Calculated properties

r²SCAN+U run on FeCoNiF6 (P42nm) finished: bulk over shear modulus = 3.17, longitudinal sound speed = 6.07 km/s, transverse sound speed = 2.86 km/s, mean sound speed = 3.22 km/s, Debye temperature = 422 K, minimum lattice thermal conductivity = 1.3 W/(m K)
r2SCAN meta-GGA run on MgLaON (Pca21) finished: bulk over shear modulus = 2.40, longitudinal sound speed = 5.50 km/s, transverse sound speed = 2.85 km/s, mean sound speed = 3.19 km/s, Debye temperature = 379 K, minimum lattice thermal conductivity = 0.99 W/(m K)
r2SCAN meta-GGA run on Cu3Ca (R-3m) (remark: metallic, and in good metals electrons carry most of the heat) finished: bulk over shear modulus = 2.58, longitudinal sound speed = 4.62 km/s, transverse sound speed = 2.34 km/s, mean sound speed = 2.62 km/s, Debye temperature = 311 K, minimum lattice thermal conductivity = 0.82 W/(m K)
r2SCAN meta-GGA run on RuMnTiGe (I-4m2) (remark: metallic, and in good metals electrons carry most of the heat) finished: bulk over shear modulus = 2.76, longitudinal sound speed = 5.54 km/s, transverse sound speed = 2.74 km/s, mean sound speed = 3.07 km/s, Debye temperature = 379 K, minimum lattice thermal conductivity = 1.1 W/(m K)
r2SCAN meta-GGA run on Pd5Te (C2/m) (remark: metallic, and in good metals electrons carry most of the heat) finished: bulk over shear modulus = 6.04, longitudinal sound speed = 4.05 km/s, transverse sound speed = 1.49 km/s, mean sound speed = 1.69 km/s, Debye temperature = 200 K, minimum lattice thermal conductivity = 0.61 W/(m K)
r²SCAN+rVV10 run on VTi3Te6 (R-3) finished: bulk over shear modulus = 1.26, longitudinal sound speed = 3.89 km/s, transverse sound speed = 2.41 km/s, mean sound speed = 2.66 km/s, Debye temperature = 270 K, minimum lattice thermal conductivity = 0.56 W/(m K)
r2SCAN meta-GGA run on dhcp Y (P63/mmc) (remark: metallic, and in good metals electrons carry most of the heat) finished: bulk over shear modulus = 1.60, longitudinal sound speed = 4.03 km/s, transverse sound speed = 2.35 km/s, mean sound speed = 2.61 km/s, Debye temperature = 241 K, minimum lattice thermal conductivity = 0.47 W/(m K); vs measured: Y (hexagonal, P63/mmc): Debye temperature = 256 K (low-temperature value); Y (α, P63/mmc): longitudinal speed of sound = 4280 m/s, or 4.28 km/s, transverse speed of sound = 2420 m/s
r2SCAN meta-GGA run on InScS2 (R3m) finished: bulk over shear modulus = 1.76, longitudinal sound speed = 4.36 km/s, transverse sound speed = 2.48 km/s, mean sound speed = 2.76 km/s, Debye temperature = 290 K, minimum lattice thermal conductivity = 0.65 W/(m K)
r2SCAN meta-GGA run on Ru2FeMn (P4/mmm) (remark: metallic, and in good metals electrons carry most of the heat) finished: bulk over shear modulus = 2.13, longitudinal sound speed = 6.00 km/s, transverse sound speed = 3.22 km/s, mean sound speed = 3.60 km/s, Debye temperature = 453 K, minimum lattice thermal conductivity = 1.2 W/(m K)
r2SCAN meta-GGA run on Ti5Na4O12 (C2/m) finished: bulk over shear modulus = 1.61, longitudinal sound speed = 6.88 km/s, transverse sound speed = 4.01 km/s, mean sound speed = 4.45 km/s, Debye temperature = 585 K, minimum lattice thermal conductivity = 1.6 W/(m K)
r2SCAN meta-GGA run on Ta8Ir (I4/mmm) (remark: metallic, and in good metals electrons carry most of the heat) finished: bulk over shear modulus = 3.31, longitudinal sound speed = 4.24 km/s, transverse sound speed = 1.97 km/s, mean sound speed = 2.22 km/s, Debye temperature = 254 K, minimum lattice thermal conductivity = 0.68 W/(m K)
r2SCAN meta-GGA run on Pd12AuIn3 (P4/mmm) (remark: metallic, and in good metals electrons carry most of the heat) finished: bulk over shear modulus = 3.91, longitudinal sound speed = 4.31 km/s, transverse sound speed = 1.88 km/s, mean sound speed = 2.13 km/s, Debye temperature = 252 K, minimum lattice thermal conductivity = 0.71 W/(m K)
r2SCAN meta-GGA run on In4IrBa (Pmma) (remark: metallic, and in good metals electrons carry most of the heat) finished: bulk over shear modulus = 1.74, longitudinal sound speed = 3.38 km/s, transverse sound speed = 1.93 km/s, mean sound speed = 2.14 km/s, Debye temperature = 216 K, minimum lattice thermal conductivity = 0.46 W/(m K)
r2SCAN meta-GGA run on LiPr2C2N4F3 (C2/c) finished: bulk over shear modulus = 2.45, longitudinal sound speed = 5.77 km/s, transverse sound speed = 2.97 km/s, mean sound speed = 3.32 km/s, Debye temperature = 428 K, minimum lattice thermal conductivity = 1.2 W/(m K)
r2SCAN meta-GGA run on GaMoNb (I4mm) (remark: metallic, and in good metals electrons carry most of the heat) finished: bulk over shear modulus = 2.05, longitudinal sound speed = 6.00 km/s, transverse sound speed = 3.26 km/s, mean sound speed = 3.64 km/s, Debye temperature = 428 K, minimum lattice thermal conductivity = 1.1 W/(m K)
r²SCAN+U run on V3Mg4CaO12 (Cc) finished: bulk over shear modulus = 1.96, longitudinal sound speed = 7.65 km/s, transverse sound speed = 4.21 km/s, mean sound speed = 4.69 km/s, Debye temperature = 621 K, minimum lattice thermal conductivity = 1.8 W/(m K)
r2SCAN meta-GGA run on Fe3Si (Pm-3m) (remark: metallic, and in good metals electrons carry most of the heat) finished: bulk over shear modulus = 2.13, longitudinal sound speed = 6.26 km/s, transverse sound speed = 3.36 km/s, mean sound speed = 3.75 km/s, Debye temperature = 493 K, minimum lattice thermal conductivity = 1.4 W/(m K); vs measured: Fe3Si (Fm-3m): Debye temperature = 477 K
r2SCAN meta-GGA run on Al3Ir2NiSc3 (P-62m) (remark: metallic, and in good metals electrons carry most of the heat) finished: bulk over shear modulus = 4.40, longitudinal sound speed = 4.94 km/s, transverse sound speed = 2.06 km/s, mean sound speed = 2.33 km/s, Debye temperature = 273 K, minimum lattice thermal conductivity = 0.78 W/(m K)
r²SCAN+U run on MoAlBa2O6 (I4/mmm) finished: bulk over shear modulus = 1.81, longitudinal sound speed = 6.74 km/s, transverse sound speed = 3.80 km/s, mean sound speed = 4.23 km/s, Debye temperature = 542 K, minimum lattice thermal conductivity = 1.5 W/(m K)
r2SCAN meta-GGA run on Au3Tb3Sb4 (I-43d) finished: bulk over shear modulus = 2.00, longitudinal sound speed = 3.71 km/s, transverse sound speed = 2.03 km/s, mean sound speed = 2.26 km/s, Debye temperature = 233 K, minimum lattice thermal conductivity = 0.52 W/(m K)
r²SCAN+U run on TaNiO4 (P2/c) finished: bulk over shear modulus = 2.31, longitudinal sound speed = 6.05 km/s, transverse sound speed = 3.17 km/s, mean sound speed = 3.55 km/s, Debye temperature = 484 K, minimum lattice thermal conductivity = 1.5 W/(m K)
r2SCAN meta-GGA run on Lu3Ge4 (Cmcm) (remark: metallic, and in good metals electrons carry most of the heat) finished: bulk over shear modulus = 1.49, longitudinal sound speed = 4.17 km/s, transverse sound speed = 2.48 km/s, mean sound speed = 2.74 km/s, Debye temperature = 298 K, minimum lattice thermal conductivity = 0.67 W/(m K)
r²SCAN+rVV10 run on GaGeSbSe (P3m1) finished: bulk over shear modulus = 1.58, longitudinal sound speed = 3.21 km/s, transverse sound speed = 1.88 km/s, mean sound speed = 2.08 km/s, Debye temperature = 206 K, minimum lattice thermal conductivity = 0.43 W/(m K)
r2SCAN meta-GGA run on CrZrB4 (Cmmm) (remark: metallic, and in good metals electrons carry most of the heat) finished: bulk over shear modulus = 1.10, longitudinal sound speed = 9.79 km/s, transverse sound speed = 6.27 km/s, mean sound speed = 6.89 km/s, Debye temperature = 984 K, minimum lattice thermal conductivity = 2.9 W/(m K)